Simulation summary

According to LDA, a 2D slab of ordered W₀.₅Mo₀.₅S₂ has a ΔEf of -1.1 eV per atom.
According to SevenNet-0 (machine-learned potential), ordered CsSnBr₀.₅Cl₂.₅ (space group I4/mmm, no. 139) has a ΔEf of -1.5 eV per atom.
At the r2SCAN+rVV10 level, rock-salt germanium carbide (space group Fm3̄m, no. 225) shows a ΔEf of 1.2 eV per atom.
According to SevenNet-l3i5 (machine-learned potential), AgAs₂Mn₂Pd (space group P4̄m2, no. 115) (remark: not the ground state) has a ΔEf of -0.1 eV per atom.
According to PBEsol, AlLa₂O₆Sc (space group P4/mmm, no. 123) has a ΔEf of -3.4 eV per atom.
According to PBE, INNb (space group P6̄m2, no. 187) (remark: doubtful: it includes the strain energy of another functional's geometry) has a ΔEf of -0.1 eV per atom.
According to PBE, Na₃NbO₉Ta₂ (space group P3̄m1, no. 164) has a ΔEf of -2.6 eV per atom.
At the PET-OMat-S (machine-learned potential) level, Pt₃RuSi₈Ti₄ (space group Pm, no. 6) shows a ΔEf of -0.5 eV per atom.